Computed values

PBEsol on HSE06 geometries predicts that a substitutional Sn impurity at the P site (SnP) in zincblende GaP (F-43m) (charge +1, spin 1, about C3v symmetry, nucleus: Ga with 4 P at 2.35 to 2.38 Å, 5.98 Å from the atom with the most spin, mean of 6 alike) (remark: the ground state is unsure) has a site spin magnetisation (Voronoi-cell integration) of 0.016 electrons.
DD-r2SCAN gives a defect pair of a substitutional Te impurity at the As site and an In vacancy defect (TeAs–VIn) in CuAu-I ordered As2GaIn (P-4m2) (chemically ordered alloy, most stable configuration at every charge state) (remark: the spin is unsure; not checked against measurements) a lowest principal value of the force dipole tensor at defect charge q = 0 (positive when it dilates the crystal) of -7.4 eV, a P2 (q = 0), elastic dipole tensor eigenvalue with P1 ≤ P2 ≤ P3 (positive for expansion) of -5.9 eV and a largest principal value of the elastic dipole tensor in charge state 0 (positive for lattice expansion) of -0.4 eV.
harmonic transition-state theory on RPBE//rev-vdW-DF2 predicts that the reaction Ti(N(CH3)2)2Cl2* → Ti(CH3NCH2)(N(CH3)2)Cl2* + H* on Al-terminated γ-TiAl(110) precovered with 17.5 Al per nm² (1.37 nm² cell) (remark: the barrier may be too high, as the path starts above the reactants' lowest state; the barrier may be too low, as DFT didn't follow the whole path; may be too fast, as any rise to the separated fragments isn't counted) has a log10 of the reactive sticking probability at 300 °C of -19.2.
PBEsol + spin-orbit coupling + Landauer transport predicts that interstitial O atom at the boundary between fcc Ir grains meeting on (1 -4 1)/(-11 -4 5), asymmetric Σ27, 35.4° (site ranked 64 of 123 by stability with a machine-learned interatomic potential (1 = most stable), 1.06 solute atoms/nm²) (remark: the same calculation in r2SCAN missed its lab check on pure metals' clean boundaries) has a solute-induced increase in specific grain boundary resistance of 0.117 fΩ m², a specific resistance of 0.766 fΩ m², a mean reflection coefficient for electrons arriving from the (1 -4 1) grain of 59.8 %, a mean reflection coefficient for electrons arriving from the (-11 -4 5) grain of 59.5 % and a Landauer conductance divided by cross-sectional area of 0.7790 ×10¹⁵ S/m².
RPBE//r2SCAN+rVV10 predicts that the removal of one surface atom as H2O(g) on hydroxylated monoclinic ZrO2 (001) surface with 7.5 bridging OH/nm², after uptake of 5.6 HCl/nm² (1.07 nm² supercell) (remark: not checked against measurements; a rebuilt layer, which a real surface needn't reach; an upper bound) has a removal energy at the easiest site found, with any ligands taken from the surface of 0.70 eV.
HSE06 at r2SCAN's lattice gives Mg on Sc's site next to interstitial H in cubic Sc2O3 (Ia-3) (charge 0, C1 symmetry) a H-O bond distance at the defect site of 1.005 Å, a d(H···O) from the defect H to the closest acceptor it faces of 1.607 Å and a Mg-H bond distance at the defect site of 2.030 Å.
PBEsol ΔSCF on r2SCAN+rVV10 geometries gives a Si atom (in SiH3; bonded to 3 H, and to O of the surface) of the adsorbed product of the step O-H* + SiH3(NiPr2) → O-SiH3* + HNiPr2 on hydroxylated wurtzite ZnO(0001), with 5.6 bridging OH per nm² (coverage 0.92 per nm²) (remark: its lab check passed, but had no case like this; the slab has an unscreened polarization field; the slab's own field lowers the top's lines by roughly 0.2 eV against the substrate's; the product may have lower forms) an EB(Si 2p3/2) (adsorbate-free surface E_vac = 0, calibrated to one experimental line) of 104.50 eV.
RPBE + harmonic transition-state theory on rescaled r2SCAN geometries and vibrations predicts that C migration by the interstitial mechanism in ZrSi2 (Cmcm) (in the fastest direction, along [001]) (remark: not checked against measurements; the barrier within one plane is at rougher settings; the barrier for three-dimensional diffusion is at rougher settings; one hop wasn't confirmed by a DFT saddle, so a barrier may be higher; most of the impurity would be trapped at vacancies, so a measured diffusivity would be lower) has a log₁₀ D (D in m²/s) at 100 °C of -20.7, a log₁₀ D (D in m²/s) at 400 °C of -14.1, a log₁₀ D (D in m²/s) at 800 °C of -11.1, an activation energy for diffusion from the Arrhenius slope at 400 °C of 1.08 eV and a common logarithm of the diffusion frequency factor D₀ in m²/s at 400 °C of -6.0.
DFT-r2SCAN predicts that a free-standing 2.05 nm diameter [0001] nanowire of MoP (P-6m2) (73 atoms per repeat, as Mo37P36, 300 K, current along the wire) (remark: not checked against measurements; magnetic here, unlike the bulk, perhaps spuriously; functionals differ widely on its moments; its moments gain little, and may vanish with more k-points) has a ballistic conductance of 18.1 G₀, a G_ballistic/A of 0.424 ×10¹⁵ S/m², a ballistic conductance per area normalized to the bulk value of 0.578, a (σ/τ)/(σ/τ)_bulk at equal constant τ of 0.280 and a majority-spin ballistic conductance fraction G_maj/(G_maj + G_min) of 51 %.
CCSD(T)//ωB97X-D3(BJ) predicts that the gas-phase ion-pair formation e⁻ + Rh(NH2)(chd) → Rh(NH2)⁻ + chd⁺ + e⁻ (chd: 1,3-cyclohexadiene) (remark: not checked against measurements; some of this molecule's thresholds have a large triples correction) has a thermodynamic threshold (T = 0 K) of 10.65 eV.
LAK ΔSCF on r2SCAN geometries predicts that an O atom (neighbours Zn at 1.97 Å (which has 4 O), In at 2.09 Å (6 O), In at 2.22 Å (4 O), In at 2.33 Å (6 O); 3.73 Å from the defect) at an O vacancy holding one H (charge -1; as H on metal; the missing O was bonded to 3 In and 1 Ga; nearest metals In at 2.0 Å, Ga at 2.1 Å, In at 2.2 Å, In at 2.2 Å and Zn at 3.3 Å) in a-In–Ga–Zn–O with cation ratio In:Ga:Zn = 3:1:2 (remark: not checked against measurements; a learned potential made the glass; it may ionize in a larger cell; metals trap two of the electrons, and in HSE06 such forms are almost never as stable as charge +1; without the cell's charged background, about 0.2 eV higher per unit of positive charge) has a ΔBE(O 1s) relative to the O mean in the defect-free film of -0.63 eV.
optB88-vdW//rev-vdW-DF2 gives cyclo[C(CHCH3)CHCHCHCH]_ad + O_ad → cyclo[C(CHCH2)CHCHCHCH]_ad + OH_ad on the (100) surface of Rh (remark: the same calculation in rev-vdW-DF2 missed its lab check; a lower path, on which other bonds change too, may exist) an activation barrier from reactants adsorbed at infinite separation of 1.00 eV.